Calculated properties

ion-pair production in the gas phase (e + HfBr3 → HfBr2⁺ + Br⁻ + e) | B2GP-PLYP-D3(BJ)//ωB97X-D3(BJ) (remark: not checked against measurements) | thermochemical threshold at 0 K: 8.65 eV
dissociative electron ionisation of an isolated RhOI2 molecule giving neutral RhOI, I⁺ and 2 outgoing electrons | PBE0-D3(BJ)//ωB97X-D3(BJ) (remark: not checked against measurements; includes a large, rough spin-orbit shift) | thermochemical threshold at 0 K: 12.37 eV
gas-phase ion-pair formation e⁻ + RuCp(SiH3)(CO)2 → RuCp(CO)2⁺ + SiH3⁻ + e⁻ | PBE0-D3(BJ)//ωB97X-D3(BJ) (remark: not checked against measurements) | thermochemical threshold at 0 K: 8.68 eV
reaction InF(OH)(g) + e⁻ → In(OH)⁻(g) + F(g) | PBE0-D3(BJ)//ωB97X-D3(BJ) (remark: not checked against measurements) | thermochemical threshold at 0 K: 2.68 eV